Calculated properties

Crystal  Case  Theory  d(S–Al) for the 2 closest Al atoms [Å]  Stretching force constant between sulfur and each of its 2 nearest aluminum atoms [eV/Å²]  Sulfur–aluminum separation for the 3rd to 4th closest neighbouring aluminum atoms [Å]  Spring constant for stretching between sulfur and the 3rd to 4th closest aluminum atoms [eV/Å²]
sapphire (Al2O3)  S at the O position, uncharged  r2SCAN  2.09  16.3  2.18  10.7